According to DFT (r2SCAN), a F atom occupying an O lattice site paired with a Mg atom occupying a Zr lattice site (FO–MgZr) in monoclinic zirconia has a minimum energy found with respect to the nearest pair for charge -1 and defect–defect distance 3.61 Å of 0.55 eV, a minimum energy found with respect to the nearest pair for charge -1 and defect–defect distance 3.75 Å of 0.59 eV, a minimum energy found with respect to the nearest pair for charge -1 and defect–defect distance 3.96 Å of 0.56 eV, a minimum energy found with respect to the nearest pair for charge -1 and defect–defect distance 4.31 Å of 0.56 eV, a minimum energy found with respect to the nearest pair for charge -1 and defect–defect distance 4.57 Å of 0.56 eV and a minimum energy found with respect to the nearest pair for charge -1 and defect–defect distance 4.81 Å of 0.56 eV.
According to r²SCAN with HSE06 band edges, the O self-interstitial (O_i) in two-layer pseudowollastonite (calcium metasilicate) (C2/c) (in the growth that favours it most) has a defect formation energy at mid-gap of 1.16 eV.
According to r²SCAN+U, a substitutionally disordered alloy of YCo0.25V0.75O3 (Pnma) has an average magnitude of the local V spin moment (atomic spheres) of 1.28 μB and an average magnitude of the local Co spin moment (atomic spheres) of 2.15 μB.
At the DFT (r2SCAN) level, Ir2LaNbTi (101) (I-4m2) (Ti-terminated, with Ir beneath and, on the other side, La-terminated, with Nb beneath) shows a mean surface energy γ of 1.91 J/m^2 and a directionally averaged mean tensile surface stress f of 2.2 N/m.
According to hybrid DFT (HSE06), PbSnBr4 (C2/m) has a computed monolayer energy gap of 3.02 eV.
At the r²SCAN+rVV10 level, AsNi5Te2 (I4/mmm) shows a mean atomic volume of 16.1 A^3/atom.
According to DFT (r2SCAN), Ge on Si's site next to Pt on Si's site in diamond cubic Si (Fd-3m) has a (2+/+) double donor level above the valence band of -0.02 eV, a (+/0) donor level above the valence band of 0.27 eV and a (0/-) acceptor level above the valence band of 0.70 eV.
According to DFT (r2SCAN), the (201) surface of Ba8CuIn2 (C2/m) (ending in Ba over Ba and Ba) has a work function φ of 2.18 eV.
At the r²SCAN with HSE06 band edges level, a F atom occupying an O lattice site (FO) in Mo2O9SbY (C2/c) (site 8f at 0.08 0.01 0.9) shows a (+/0) donor level above the valence band of 2.67 eV, a (+/0) donor level below the conduction band of 1.56 eV, a (0/-) acceptor level above the valence band of 3.72 eV and a (0/-) acceptor level below the conduction band of 0.51 eV.
According to r²SCAN with HSE06 band edges, a Zr-site vacancy (VZr) in Ba2O6PtZr (Fm-3m) (in the growth that favours it most) (remark: further charges may be stable) has a defect formation energy of the -3 charge state for EF at the valence band edge of 6.98 eV and a defect formation energy of the -4 charge state for EF at the valence band edge of 8.18 eV.
At the DFT (r2SCAN) level, Au4GeLa2Si3 (001) (P-4m2) (La-terminated, with Si beneath and, on the other side, Au-terminated, with GeSi beneath) shows a mean surface energy γ of 1.38 J/m^2 and a directionally averaged mean tensile surface stress f of 0.7 N/m.
At the r²SCAN with HSE06 band edges level, a F atom occupying an O lattice site (FO) in BiO3Y (Pnma) (site 8d at 0.18 0.57 0.66) shows a (+/0) donor level above the valence band of 2.82 eV, a (+/0) donor level below the conduction band of 1.12 eV, a (0/-) acceptor level above the valence band of 2.85 eV and a (0/-) acceptor level below the conduction band of 1.09 eV.
According to DFT (r2SCAN), AlCu2InS4 (I-4) has a minimum Al–S interatomic distance of 2.27 angstrom, a minimum Cu–S interatomic distance of 2.30 angstrom and a minimum In–S interatomic distance of 2.48 angstrom.
At the r²SCAN with HSE06 band edges level, H in an interstitial position (H_i) in Mg2P4SiSn (I-4) (in the growth that favours it most) shows a defect formation energy of the +1 charge state for EF at the valence band edge of 0.23 eV and a defect formation energy of the -1 charge state for EF at the valence band edge of 3.42 eV.
According to r²SCAN+rVV10, Cd2Hg2Se5Zn (1110) (I-4m2) (Cd2Hg2Se5Zn-terminated, with Cd2Hg2Se5Zn beneath) has an outward relaxation of surface Cd atoms relative to the slab center of -0.53 angstrom, an outward relaxation of surface Hg atoms relative to the slab center of -0.51 angstrom and an outward relaxation of surface Zn atoms relative to the slab center of -0.62 angstrom.
According to DFT (r2SCAN), MoPt2-type Ni2V (011) (Ni-terminated, with V beneath) has a work function φ of 4.94 eV.